DFT results

KNa2CaFe2(PO4)3 (C2/c) by r2SCAN+U, with HSE06's ε∞ -> top of the phonon spectrum at Γ with the LO–TO correction applied 1173 cm^-1, 1/ε_∞ − 1/ε_0 0.267
orthorhombic Cr1 N4 Zn3 (Pmn2₁) by r²SCAN -> Fröhlich polaron coupling constant α_h of valence-band holes 0.82, large-polaron binding energy E_p (holes) 57.4 meV, effective mass of the large hole polaron 1.205 m0, average LO phonon energy 69 meV, clamped-ion dielectric constant ε_∞ for polaron modeling 8.76, static relative permittivity ε_s entering the polaron model 17.0
orthorhombic Be3 Ni2 Si3 Y3 (Imm2) by r²SCAN -> ρ 4.70 g/cm3, energy above the lowest-energy combination of other phases 59 meV atom⁻¹, E_coh 4.92 eV/atom, electronic DOS g(E_F) 0.50 per eV per atom
IrAl4 (Cmmm) by r²SCAN -> atomic volume 16.3 Å³ per atom
monoclinic Ga1 In1 Mg1 N4 Sn1 (Pc), (010) surface by r²SCAN -> ionisation energy 5.57 eV
MgAl2S4 (Cmcm) by r2SCAN, quasi-harmonic to first order -> average linear CTE at 300 K (r2SCAN) 7.2 10⁻⁶/K, r²SCAN mean coefficient of linear thermal expansion (CLTE) between 300 and 1000 K 8.2 10⁻⁶/K, mode-averaged Grüneisen parameter at 300 K calculated with the r²SCAN functional 0.42, isochoric temperature derivative of pressure at 300 K from r2SCAN 0.64 MPa/K
tetragonal praseodymium oxytelluride (I4/mmm) by r2SCAN+rVV10 (remark: 4f moments left out) -> magnetic moment per atom 0.00 μ_B/atom
Mn2Ga3AlO8 (R-3m) by r2SCAN+U -> E_form -2.38 eV/atom
hexagonal Hg1 Se2 W1 (P-6m2) by r2SCAN+rVV10 (remark: with spin-orbit coupling) -> energy above the lowest-energy combination of other phases 39 meV atom⁻¹
wurtzite beryllium oxide by GGA-PBEsol -> lowest principal piezoelectric d coefficient (E ∥ polar axis) -0.6 pC/N, maximum thickness-shear mode (TSM) coupling k² 0.5 %, largest transverse piezoelectric stress coefficient e31,f of a film clamped in plane 0.30 C/m², maximum energy harvesting figure of merit e31,f²/ε 1.3 GPa
monoclinic Bi4 In2 La1 Y1 (Pm), (11-2) surface by r2SCAN+rVV10 -> surface energy 0.68 J m⁻²
orthorhombic Al5 Ca2 Zn3 (Ibam) by r²SCAN -> shear modulus G 45 GPa, Young's modulus (Y) 109 GPa
cubic S1 Sc3 Se3 (I4₁32), wavelength: 1000, thickness: 10 by r2SCAN, for the best-conducting or the mean polarisation -> energy of the first plasmon for the polarisation of highest conductivity or averaged over polarisations 1.19 eV
TlV3O8 (P21/m), (101) surface by r²SCAN (remark: perhaps lowered by a distortion) -> surface energy 0.41 J m⁻²
orthorhombic ordered ZnAs₀.₅P₀.₅ (Pca2₁) by HSE06 -> E_form -0.22 eV/atom
monoclinic Al1 Ga3 Se3 Te1 (Cm) by r2SCAN+D4 -> bulk modulus B 28 GPa